Simulation summary

Compound, Space group, Functional, Formation enthalpy [eV per atom]
BeRuFe3V2Si, No. 25, r2SCAN, -0.3
Mn2AcP2, No. 139, r2SCAN, -1.0
BeGeW2Te6, No. 1, r2SCAN+rVV10, -0.1
SnAg3LaO5, No. 139, r2SCAN+rVV10, -1.4